Computed values

Formula  Space group  Case  Functional  Result
α-Al2O3  R-3c  C on Al's site next to C on O's site, charge 0, spin 1/2, about C1 symmetry, nucleus: Al with 5 O at 1.84 to 2.00 Å and 1 C at 2.06 Å, 2.06 Å from the atom with the most spin  DD-PBE0 on HSE06 geometries  ²⁷Al quadrupolar coupling constant -2.75 MHz; site spin magnetisation (Voronoi-cell integration) 0.047 electrons
wurtzite AlN  P63mc  Y on Al's site next to Y on Al's site, charge -1, spin 1/2, about Cs symmetry, nucleus: Al with 4 N at 1.82 to 1.91 Å, 3.13 Å from the atom with the most spin, mean of 2 alike  HSE06  ²⁷Al quadrupolar coupling constant 4.74 MHz; electric field gradient asymmetry parameter 0.41; site spin magnetisation (Voronoi-cell integration) 0.007 electrons; integrated s spin density inside the atomic PAW sphere 0.002 electrons; p-orbital spin population in the atom's PAW sphere 0.002 electrons; N_d↑ − N_d↓ in the atom's PAW sphere 0.001 electrons